Ga2O3 (C2/m), (111) surface, β-gallia-type structure, axes b < c < a, β = 104°, 17.9 Å slab, relaxed in the 1×1 cell, cut between atomic planes 1.16 Å apart, with O outermost on both sides, on one of the slab's two faces, for the Ga atom 0.72 Å below the outermost atom by DFT-r2SCAN (remark: a lower structure may be missing) → outward displacement from the bulk site -0.21 Å, lateral displacement from the bulk site 0.23 Å, Bader charge 1.84 e, shortest Ga-O distance 1.78 Å
the aqueous cleavage of the Ge-Ge bond of Ge(GeH3)3-GeH3 (a cluster model of germanium) by HF with H3O⁺, 3 further explicit waters, etchant at 1 mol/L, its parts already together, dissociative path by LC-ωPBE-D3(BJ)/SMD//B3LYP-D4 (remark: this method missed its lab check; the change with temperature is unreliable; ωB97M-V's barriers for Ge and SiGe are far above those from measured etch rates) → log10 of the Eyring rate per bond in s⁻¹ (80 °C, 1 mol/L of preassociated etchant) -14.3
perovskite SrTiO3 with 6 Ca for Sr and 6 Zr for Ti in 8 formula units, one quasi-random cell, stress-free, space group P1, pseudocubic axes a ≤ b ≤ c, single domain at 0 K and fixed strain by DFT (LDA) (remark: not checked against measurements; the perovskite cell's tilts and polarity may come from its cation order; the cell is polar, so this may be a frozen ferroelectric's response; omits the quantum motion that keeps real SrTiO3 non-polar) → permittivity between fields of ±1 MV/cm (along a) 71.4, polarization induced by 1 MV/cm (along a, in the stiffer sense) 5.38 μC/cm², energy density stored at 1 MV/cm (along a, in the stiffer sense) 2.53 J/cm³, polarization induced by 1 MV/cm (along a, in the softer sense) 7.09 μC/cm², energy density stored at 1 MV/cm (along a, in the softer sense) 3.57 J/cm³
SiH2I2 adsorbed on Ru/Si-terminated CsCl-type RuSi(110) precovered with 12.3 F per nm², 0.97 nm² cell by rev-vdW-DF2 (remark: this method missed its lab check on clean surfaces; the surface itself rearranges; the layer rearranges into a lower form than its reference; an adsorbed state may be short-lived; it may split as it lands; the layer has a lower arrangement that the search missed; may include a further rebuilding of the surface; it binds differently on the clean surface) → change in adsorption energy from the clean surface (positive if weaker) 1.24 eV
cubic BN, complex formed by the boron vacancy and a silicon atom occupying a boron lattice site (V(B)–Si(B)), charge +1, Cs symmetry, atom: the defect's Si, with 4 N as neighbours by RPBE at r2SCAN's lattice (remark: the ground state's spin is unsure) → single-atom (Einstein) wavenumber (stiffest axis, with all other atoms held) 699 cm-1
amorphous gallium zinc oxide with an atomic Ga:Zn ratio of 1:2, Zn atom (bonded to 4 O; 3.87 Å from the defect) at interstitial H (charge -1; as H on metal; nearest metals Zn at 1.6 Å, Zn at 1.7 Å, Zn at 2.9 Å, Zn at 3.1 Å and Ga at 3.2 Å) by DFT-r2SCAN (remark: such values missed their lab check; a learned potential made the glass; usually not the lowest form at this charge) → quadrupole coupling C_Q of ⁶⁷Zn 24.4 MHz, field-gradient asymmetry η 0.89
N vacancy with added F near the Si3N4/Si(001) interface, 3.7 Å into the a-Si3N4 from interface 1 by DFT-r2SCAN (remark: one site in one model; not checked against measurements) → passivation reaction energy (negative if exothermic) exchanging atoms with F2 molecules (Fermi level at mid-gap of Si) -4.43 eV, passivation reaction energy (negative if exothermic) from HF, releasing 1/2 H2 (Fermi level at mid-gap of Si) -1.61 eV
K-for-W substitution in amorphous W50Si20N30, averaged over sites by PBEsol on r2SCAN geometries (remark: not checked against measurements; a learned potential made the glass; some hops differ from the host atom's; only 1 site gave a value; sites were chosen for an easy hop of the host's atom) → binding energy to a neighbouring W vacancy (positive if they attract) 0.88 eV
WSSe bilayer sliding from AbA BcB to AbA CaC stacking, lower layer Se-W-S and upper layer S-W-Se from the bottom, P⊥ = 1 GPa, sites bottom → top, anions uppercase by optB86b-vdW (remark: not checked against measurements) → lattice constant (fixed at the lone layer's) 3.232 Å, change in the electrostatic potential step (vacuum above minus below) 171.3 mV, switchable 2D polarization (half the magnitude of the change in the vertical dipole per area) 0.758 pC/m, 2D elastic constant C11 of one layer 138.3 N/m, 2D elastic constant C12 of one layer 26.7 N/m
aqueous conversion of [PbBr(H2O)4]⁺ (roughly square pyramidal, singlet) to [PbBr(H2O)3]⁺ (seesaw, singlet), equation balanced using liquid H2O by ωB97M-V/SMD//B3LYP-D4 with no outer waters (remark: not checked against measurements) → standard Gibbs energy change at 25 °C -7.5 kJ/mol
cubic Y2O3 (Ia-3), nickel atom occupying an yttrium lattice site (Ni(Y)), charge -2, spin 1/2, on the Y site with 6 O at a mean 2.28 Å, about C1 symmetry, nucleus: Y with 6 O at 2.21 to 2.35 Å, 3.21 Å from the atom with the most spin by DD-PBE0 on HSE06 geometries (remark: hardly checked against measurements for such a metal; the isotropic part lacks core polarization) → isotropic ⁸⁹Y hyperfine coupling a 2.73 MHz, axial ⁸⁹Y hyperfine coupling b (A∥ = a + 2b) 0.34 MHz
wurtzite GaN (P63mc), interstitial Ta, net spin 1 μB at charge +2 and 0 μB at charge +1, in a metastable form at charge +1 by DFT-r2SCAN (remark: the same atoms are lower as another defect; one charge would lose its carrier to a band; from an extrapolated curve; such values missed their lab check) → relaxation energy (charge +1, from the geometry of charge +2) 0.69 eV
initially bare Ge(100), with buckled dimers (p(2×2)), then modified (added Br: 1.6 per nm²), recoil ejection of GeBr from the surface, kick along the outward normal to the group GeBr as a whole, which has 3 Ge-Ge bonds to the surface and whose Ge lies 2.18 Å below the highest atom, 1.28 nm² cell at 0 K, one trajectory after a recoil of 6.775 eV by r2SCAN molecular dynamics → force pulling the GeBr back (at 20.48 fs) 2.74 eV/Å, force pulling the GeBr back (at 39.89 fs) 3.14 eV/Å, force pulling the GeBr back (at 61.03 fs) 1.95 eV/Å, force pulling the GeBr back (at 89.19 fs) 1.54 eV/Å, force pulling the GeBr back (at 120 fs) 1.52 eV/Å, force pulling the GeBr back (at 158.44 fs) 1.07 eV/Å
the transition state of the gas-phase oxygen transfer RuH2(PF3)3 + N2O → RuH2(O)(PF3)3 + N2, triplet path, step 1 of 2 by ωB97X-D3(BJ) → N-O distance (bond that the reaction breaks) 1.30 Å, N-O Mayer bond order (bond that the reaction breaks) 1.16, Ru-O distance (bond that the reaction forms) 2.41 Å, Ru-O Mayer bond order (bond that the reaction forms) 0.37
TiCp2 adsorbed on Si/Ti-terminated Ti5Si3(0001) by rev-vdW-DF2 (remark: this method missed its lab check; the program warned about an electronic state) → formation energy (against Ti(s), CH4(g) and H2(g)) 7.14 eV
OH-terminated amorphous Al2O3 (7.2 OH nm⁻²), Si atom (in a molecule with no bond to the surface; bonded to 3 H and N) of intact adsorbed SiH3(NiPr2), adsorbed at an areal density of 0.90/nm² by r2SCAN+rVV10 (remark: one small patch, and a learned potential made the glass; the surface is metastable, as it has a lower form) → shortest bond length Si-H 1.48 Å, longest bond length Si-H 1.49 Å, bond length Si-N 1.75 Å, height above the adsorbate-free surface's top heavy atom 0.8 Å
OH adsorbed on Mo(110) precovered with 1.1 PhMe per nm², periodic surface cell of 1.75 square nanometres by RPBE//rev-vdW-DF2 (remark: the same calculation in rev-vdW-DF2 missed its lab check on clean surfaces) → formation energy (against H2O(g) and H2(g)) -0.82 eV
thermal ALD of Mo3Si on Si-terminated Mo3Si(110) from MoH2Cp2, then SiH3CH3, doses: 10 Pa for 2 s then 100 Pa for 10 s, with 5 s purges by a mean-field microkinetic model on RPBE//rev-vdW-DF2 (worse than guessing on published processes) (remark: this model missed its lab check; growth from the precursor alone may be false; the model has no sink for the precursor's carbon, so any that stays limits growth; no growth of Mo3Si, with solid SiC favoured; that may be false, as this functional puts deposition too far uphill) → net Si growth per cycle (400 °C) 0.0062 atoms/nm²
XeF2 adsorbed on bare Ta(110), coverage 0.81 per nm², reacted: split into Xe (unbound) and 2 × F (on Ta), 2 Xe-F bonds opened by rev-vdW-DF2 → shortest bond from adsorbate F to surface Ta 2.21 Å
amorphous In2O3, In atom (bonded to 6 O at 2.10 to 2.22 Å), pristine structure from quench run 7 by LAK on r2SCAN geometries (remark: such values missed their lab check, which had only other elements; a learned potential made the glass) → quadrupole coupling C_Q of ¹¹⁵In 132 MHz
amorphous indium zinc oxide with an atomic In:Zn ratio of 1:2, In atom (bonded to 6 O; 3.56 Å from the defect) at an O vacancy holding one H (charge -1; as H on metal; the missing O was bonded to 4 Zn; nearest metals Zn at 1.8 Å, Zn at 1.8 Å, Zn at 2.0 Å, Zn at 2.1 Å and Zn at 2.9 Å) by DFT-r2SCAN (remark: such values missed their lab check, which had only other elements; a learned potential made the glass; it may ionize in a larger cell; metals trap two of the electrons, and in HSE06 such forms are almost never as stable as charge +1) → quadrupole coupling C_Q of ¹¹⁵In 221 MHz, field-gradient asymmetry η 0.78
TiN(100) surface without adsorbates, one impact of a neutral 35 eV Ar atom, normal incidence, on a line 1.08 Å from N at the top and 1.12 Å from Ti 0.2 Å below the top, slab at 0 K, depth measured down from the highest host atom, negative above it by r2SCAN molecular dynamics (remark: one trajectory, not a mean) → kinetic energy of the slab (at 220.6 fs) 11.28 eV, kinetic energy of the slab (at 428.4 fs) 7.58 eV
decomposition of surface-bound CH2C(CH)CH2 to surface-bound CH2CCH and CH2 on aluminum-terminated Ni2Al3(10-11) by optB88-vdW//rev-vdW-DF2 (remark: the same calculation in rev-vdW-DF2 missed its lab check) → activation barrier from the adsorbed reactant 1.65 eV
F-covered monoclinic ZrO2(-111), 18.0 F atoms/nm², reaction Zr(NH2)* + F* + NH3(g) → Zr(NH2)2* + HF(g) at a top Zr atom (originally bonded to 6 F; already out on the surface, 6.4 Å from its lattice site), with surface reconstruction, 1.33 nm² surface cell by rev-vdW-DF2//r2SCAN+rVV10 (remark: not checked against measurements; a state may be metastable; includes a rearrangement of the surface; the surface has many rebuilt forms, and lower ones may exist; the surface is metastable, as it has a lower form) → reaction energy of the ligand's uptake 0.85 eV
NiSi (Pnma), random distribution of Zr on the Si sublattice, Si-site fraction 24%, overall site fraction 12.0/100 by r2SCAN on PBEsol geometries (remark: the lattice partly rebuilt itself on relaxing; a cell changed shape, which a film might not allow; not fully relaxed) → density of states at the Fermi level 0.42 states/(eV atom)
CH4 adsorbed on fluorinated hexagonal La2O3(0001), with 15.0 F per nm², coverage 0.83 per nm², intact by rev-vdW-DF2//r2SCAN+rVV10 (remark: not checked against measurements; one of several forms of this termination; the surface is metastable, as it has a lower form) → adsorption energy (negative if bound) -0.16 eV
SiO2/Si(111) interface, Si atom (bonded to 3 O at 1.61 to 1.63 Å and 1 Si at 2.33 Å; 1.2 Å from the defect's centre; 2.3 Å into the amorphous SiO2 from the interface) at an O vacancy (charge 0; 2.5 Å into the amorphous SiO2 from the interface) in a stack by r2SCAN ΔSCF on HSE06 geometries (remark: atoms' shifts narrowly missed their lab check; one small model of the interface; the frozen core made Si's shifts 12% too large in test molecules) → core-level Si 2p binding-energy shift (relative to the same atom without the defect) -0.74 eV
pyridine adsorbed on bare diamond(100), with symmetric dimers (2×1), intact molecule, surface coverage 0.99 nm^-2 by r2SCAN+rVV10 → net Bader charge on the adsorbate 0.14 e, vacuum level shift on adsorption -0.53 eV
Sn at the coincidence interface of Ru(0001) with two sheets of graphene, one solute atom per 0.82 nm², matched at 13:16 surface cells, rotated by 13.9°, graphene strained by -1% and -1% by r2SCAN+rVV10 (remark: not checked against measurements; an idealized interface, with no sites tried inside the graphene) → segregation energy from a substitutional site in bulk Ru (negative if bound) (most stable site) -1.57 eV
amorphous gallium zinc oxide with an atomic Ga:Zn ratio of 2:1, Ga atom (bonded to 4 O; 3.54 Å from the defect) at an O vacancy with one H 2.0 Å away (charge -1; as H on metal; the missing O was bonded to 2 Ga and 2 Zn; the metals nearest to the vacant site are Ga at 1.5 Å, Zn at 1.6 Å, Ga at 2.0 Å, Zn at 2.7 Å and Zn at 2.8 Å) by HSE06 on r2SCAN geometries (remark: such values missed their lab check; a learned potential made the glass; metals trap two of the electrons; the sign means little, as η is near 1) → quadrupole coupling C_Q of ⁷¹Ga -12.7 MHz
monoclinic HfO2 (P21/c), complex formed by the oxygen vacancy and a scandium atom occupying a hafnium lattice site (V(O)–Sc(Hf)), charge 0, spin 1/2, on the O site with 3 Hf at a mean 2.08 Å, about C1 symmetry, nucleus: O with 3 Hf at 2.05 to 2.11 Å, 2.11 Å from the atom with the most spin by DFT-HSE06 → isotropic ¹⁷O hyperfine coupling a -5.22 MHz, axial ¹⁷O hyperfine coupling b (A∥ = a + 2b) -3.14 MHz, net spin on the atom (in its Voronoi cell) 0.049 electrons, net s spin on the atom (in its PAW sphere) 0.001 electrons, net p spin on the atom (in its PAW sphere) 0.007 electrons
the second transition state in the aqueous cleavage of the In-O bond of In(OH)2(H2O)-OSn(OH)3 (a cluster model of an oxide of In, Ga, Zn or Sn, such as IGZO or ITO) by HF2⁻, 3 further explicit waters, etchant at 1 mol/L, a path on which the metal first binds the new group; at this point: In-F forms and In-O breaks by ωB97M-V/SMD//B3LYP-D4 → In-O Wiberg bond order (bond to the leaving group) 0.41, intrinsic atomic orbital charge on the central In 1.62 e, intrinsic atomic orbital charge on the leaving O -0.88 e, In-F Wiberg bond order (forming bond) 0.16